{"formula": "Pd6ZnSb", "sg": "P4/mmm", "xc": "r²SCAN", "ε_2 at 3 eV excluding the intraband (Drude) term": 13, "ε_2 at 5 eV excluding the intraband (Drude) term": 5.8}
{"formula": "Sc2PdGa", "sg": "Pmma", "xc": "r²SCAN", "avg. Bader charge (Sc) [e]": 1.51, "avg. Bader charge (Pd) [e]": -1.69, "avg. Bader charge (Ga) [e]": -1.32}
{"formula": "VPd3Au2", "sg": "C2/m", "xc": "r²SCAN", "V 3d orbital occupancy per atom": 3.7, "vanadium 3d band centre (filled states only, Fermi level at zero) [eV]": -1.82, "Pd 4d orbital occupancy per atom": 9.3, "palladium 4d band centre (filled states only, Fermi level at zero) [eV]": -2.82, "Au 5d orbital occupancy per atom": 9.7, "gold 5d band centre (filled states only, Fermi level at zero) [eV]": -4.52}
{"formula": "La2CoNi", "sg": "R3m", "xc": "r2SCAN+rVV10", "average Bader volume of La [Å^3]": 32.8, "average Bader volume of Co [Å^3]": 18.7, "average Bader volume of Ni [Å^3]": 17.9}